DFT results

monoclinic BiGa₂Pd₈ (C2/m) | DFT (r2SCAN) | distance between the nearest palladium and gallium atoms 2.50 Å | distance between the nearest palladium and bismuth atoms 2.72 Å
orthorhombic B₂EuOsRh (F222) | DFT (r2SCAN) | distance between the nearest osmium and boron atoms 2.05 Å | distance between the nearest rhodium and boron atoms 2.11 Å | distance between the nearest europium and boron atoms 2.89 Å
NbRuZn4 (F-43m) | DFT (r2SCAN) | formation energy -0.15 eV/atom
cubic Br₆CuFr₂Tl (Fm3̄m) | r2SCAN+rVV10 | DOS at the Fermi level (SOC included) 0.28 per eV per atom
rhombohedral Co₄GaGeTi₂ (R3̄m) | DFT (r2SCAN) | reflectance at 450 nm 60 % | reflectance at 550 nm 56 % | reflectance at 633 nm 49 % | reflectance at 650 nm 48 %
tetragonal Pd₃SiSr (P4/nmm) | DFT (r2SCAN) | product of resistivity and electron mean free path along the least favourable axis 26.3 ×10⁻¹⁶ Ω m²
cubic Al₇Cu₁₆Dy₆ (Fm3̄m) | DFT (r2SCAN) | K_0 104 GPa
TaCo2Zn (Fm-3m) | DFT (r2SCAN) (remark: metallic, and in good metals electrons carry most of the heat) | bulk modulus divided by modulus of rigidity 1.81 | longitudinal speed of sound 5.35 km s⁻¹ | shear wave velocity 3.02 km s⁻¹ | average acoustic velocity 3.36 km s⁻¹ | Θ_D 427 K | κ_min 1.2 W/(m K)
triclinic K₂MgO₁₀P₂W (P1) | DFT (r2SCAN) | mean Bader charge on potassium atoms 0.89 e | mean Bader charge on magnesium atoms 1.78 e | mean Bader charge on tungsten atoms 3.15 e | mean Bader charge on phosphorus atoms 3.87 e | mean Bader charge on oxygen atoms -1.45 e
triclinic AgMnO₈Se₂ (P1̄) | DFT (r2SCAN) | Néel temperature 7.5 K | mean-field ordering temperature 21 K | paramagnetic Curie temperature θ_p -17 K | bandwidth of the spin-wave dispersion 3.0 meV | largest spin-wave velocity 1.9 km s⁻¹ | magnon velocity (minimum) 0.19 km s⁻¹
tetragonal Au₂Ba₅O₈ (I4/mmm) | hybrid DFT (HSE06) | calculated E_g^dir 2.85 eV | calculated E_g (with SOC) 2.86 eV | calculated E_g^dir (with SOC) 2.86 eV
monoclinic InNbO₆Sr₂ (P2₁/c) | DFT (r2SCAN) | K_0 159 GPa
monoclinic Mg₃Pd₂Y₂ (C2/m) | DFT (r2SCAN) | elastic constant C44 49.9 GPa | elastic constant C55 33.8 GPa | elastic constant C66 24.2 GPa | elastic constant C15 -4.5 GPa | elastic constant C25 0.3 GPa | elastic constant C35 7.6 GPa
orthorhombic Ag₅YZn₂ (Immm) | DFT (r2SCAN) | elastic constant C11 83.7 GPa | elastic constant C12 84.4 GPa | elastic constant C13 80.9 GPa | elastic constant C22 138 GPa | elastic constant C23 66.5 GPa | elastic constant C33 125 GPa
Nb3WMo4 (P4/mmm) | DFT (r2SCAN) (remark: metallic, and in good metals electrons carry most of the heat) | electronic thermal conductivity LσT at 300 K (Wiedemann–Franz) 150 W/(m K) | bulk modulus divided by modulus of rigidity 2.54 | longitudinal speed of sound 5.87 km s⁻¹ | shear wave velocity 2.98 km s⁻¹ | average acoustic velocity 3.34 km s⁻¹ | Θ_D 391 K | κ_min 1.0 W/(m K)
Hf2Se3 (Cc) | DFT (r2SCAN) | calculated E_g (with SOC) 0.00 eV